| Crystal | Symmetry | Case | Method | Remark | Result |
|---|---|---|---|---|---|
| rhombohedral CeB₃C₃ | #160 | under biaxial strain of +1.5% in the (0001) plane | CHGNet 0.3.0 (machine-learned potential) | doubtful: it relaxed to a cell whose proportions differ from the given one's by over 8% | energy relative to the unstrained cell 0.777 meV/atom; mean in-plane stress, positive in tension 0.763 GPa |
| orthorhombic TiB (titanium monoboride) | #62 | shear strain of +2.25% between the [100] and [001] directions | MACE-MPA-0 (machine-learned potential) | - | energy relative to the unstrained cell 2.217 meV/atom; shear stress 3.010 GPa |
| monoclinic LaYNb₂O₈ | #5 | ε_[010] = -0.5%, uniaxial | PBE | - | energy relative to the unstrained cell 0.128 meV/atom; uniaxial stress, positive in tension -0.681 GPa |
| rhombohedral SnGe₄ | #160 | under biaxial strain of +2.4% in the (010) plane | SCAN | - | energy relative to the unstrained cell 11.30 meV/atom; mean in-plane stress, positive in tension 2.734 GPa |
| WMoS₄ | - | 2D slab, uniaxial ε = +1% along the shortest lattice translation | Stillinger-Weber (force field) | - | energy relative to the unstrained cell 0.957 meV/atom; uniaxial stress, positive in tension 1.080 N/m |
| cubic BaCaTi₂O₆ | #225 | under biaxial strain of +1.5% in the (111) plane | PBEsol | - | energy relative to the unstrained cell 6.080 meV/atom; mean in-plane stress, positive in tension 5.411 GPa |
| HfO2 | P42/nmc | +3% biaxial strain in the (110) plane, other dimensions held | PET-OMat-S (machine-learned potential) | - | energy relative to the unstrained cell 24.18 meV/atom; mean in-plane stress, positive in tension 10.47 GPa |
| rock-salt InN | Fm-3m | -1.6% uniaxial strain along [001] | PBEsol | - | energy relative to the unstrained cell 2.288 meV/atom; uniaxial stress, positive in tension -3.809 GPa |
| monoclinic Os₃NiSb₃As₅ | #6 | under biaxial strain of -2% in the (001) plane | PBE | - | energy relative to the unstrained cell 13.60 meV/atom; mean in-plane stress, positive in tension -5.994 GPa |
| orthorhombic NiFe | #69 | +2% strain along the [100] axis, no transverse cell relaxation | SevenNet-0 (machine-learned potential) | - | energy relative to the unstrained cell 3.164 meV/atom; uniaxial stress, positive in tension 4.427 GPa |
| rhombohedral GeSi₃ | #160 | under biaxial strain of +2% in the (0001) plane | LDA | - | energy relative to the unstrained cell 10.51 meV/atom; mean in-plane stress, positive in tension 4.062 GPa |
| cubic Co₃Mn | #221 | under biaxial strain of -0.5% in the (001) plane | MACE-MPA-0 (machine-learned potential) | - | energy relative to the unstrained cell 0.303 meV/atom; mean in-plane stress, positive in tension -0.884 GPa |
| rhombohedral In₃Ga₂Al₂P₇ | #160 | under biaxial strain of +2.4% in the (101̄0) plane | PET-OMat-S (machine-learned potential) | - | energy relative to the unstrained cell 11.19 meV/atom; mean in-plane stress, positive in tension 3.157 GPa |
| monoclinic HfZr₃Se₈ | #12 | +2.4% strain along the [100] axis, no transverse cell relaxation | PET-OMat-S (machine-learned potential) | - | energy relative to the unstrained cell 2.819 meV/atom; uniaxial stress, positive in tension 1.399 GPa |
| orthorhombic CuGaPCl | #24 | under biaxial strain of +2% in the (100) plane | PBEsol | - | energy relative to the unstrained cell 2.112 meV/atom; mean in-plane stress, positive in tension 1.405 GPa |
| rhombohedral CdZrO₃ (cadmium zirconate) | #161 | +1% equibiaxial strain in (101̄0), other strain components zero | MACE-MPA-0+D3(BJ) (machine-learned potential) | - | energy relative to the unstrained cell 2.881 meV/atom; mean in-plane stress, positive in tension 3.400 GPa |
| open-framework silicon (Si24) | - | ε_[010] = -3.6%, uniaxial | MACE-MPA-0 (machine-learned potential) | - | energy relative to the unstrained cell 13.41 meV/atom; uniaxial stress, positive in tension -5.285 GPa |
| monoclinic Th₂N₂BrCl | #11 | +3% equibiaxial strain in (001), other strain components zero | r2SCAN | - | energy relative to the unstrained cell 16.98 meV/atom; mean in-plane stress, positive in tension 3.987 GPa |
| monoclinic HfZr₂TiO₈ | #6 | ε_[100] = +2.4%, uniaxial | PET-MAD-S 1.6 (machine-learned potential) | - | energy relative to the unstrained cell 1.421 meV/atom; uniaxial stress, positive in tension 1.083 GPa |
| trigonal TiO₂ (titanium dioxide) | #152 | ε_[0001] = +1.5%, uniaxial | LDA | doubtful: it includes the strain energy of another functional's geometry | energy relative to the unstrained cell 1.990 meV/atom |
| tetragonal Sr₂TiRuO₆ | #123 | shear strain of +1.5% between the [100] and [001] directions | MACE-MPA-0 (machine-learned potential) | - | energy relative to the unstrained cell 0.611 meV/atom; shear stress 1.052 GPa |
| trigonal Ge₃Si | #156 | ε_[112̄0] = +3.6%, uniaxial | PBEsol | - | energy relative to the unstrained cell 11.09 meV/atom; uniaxial stress, positive in tension 4.460 GPa |
| rhombohedral Ce₂SnPbO₆ | #146 | under biaxial strain of +1% in the (0001) plane | PBEsol | - | energy relative to the unstrained cell 1.365 meV/atom; mean in-plane stress, positive in tension 1.561 GPa |
| tetragonal ThRh₂Si₂ | #139 | under biaxial strain of +2.4% in the (100) plane | PET-OMat-S (machine-learned potential) | - | energy relative to the unstrained cell 14.75 meV/atom; mean in-plane stress, positive in tension 5.565 GPa |
| orthorhombic CoPt₂Ni | #47 | -4.5% equibiaxial strain in (001), other strain components zero | SevenNet-l3i5 (machine-learned potential) | - | energy relative to the unstrained cell 99.85 meV/atom; mean in-plane stress, positive in tension -30.52 GPa |
| orthorhombic In₂Ga₃P₄As | #44 | under biaxial strain of +1.6% in the (010) plane | PET-OMat-S+D3(BJ) (machine-learned potential) | - | energy relative to the unstrained cell 5.344 meV/atom; mean in-plane stress, positive in tension 2.289 GPa |
| BaPbTi2O6 | P4/mmm | +2% biaxial strain in the (110) plane | MACE-MPA-0+D3(BJ) (machine-learned potential) | - | energy relative to the unstrained cell 10.70 meV/atom; mean in-plane stress, positive in tension 6.591 GPa |
| rhombohedral NiZnTi₂O₆ | #146 | -3% strain along the [11̄00] axis, no transverse cell relaxation | SevenNet-0 (machine-learned potential) | - | energy relative to the unstrained cell 8.028 meV/atom; uniaxial stress, positive in tension -8.287 GPa |
| paraelectric antimony sulfoiodide | - | +2.4% strain along the [010] axis, no transverse cell relaxation | r2SCAN+D3(BJ) | - | energy relative to the unstrained cell 3.236 meV/atom; uniaxial stress, positive in tension 1.443 GPa |
| monoclinic HgPSe₃ | #12 | under biaxial strain of +1% in the (001) plane | PBE+D3(BJ) | - | energy relative to the unstrained cell 1.262 meV/atom; mean in-plane stress, positive in tension 0.823 GPa |
| tetragonal CoNiSi₄ | #123 | -3.6% equibiaxial strain in (001), other strain components zero | MACE-MPA-0 (machine-learned potential) | - | energy relative to the unstrained cell 50.56 meV/atom; mean in-plane stress, positive in tension -18.71 GPa |
| tetragonal Cu₂InGaTe₄ | #82 | +3% strain along the [001] axis, no transverse cell relaxation | PBEsol | doubtful | energy relative to the unstrained cell 5.364 meV/atom |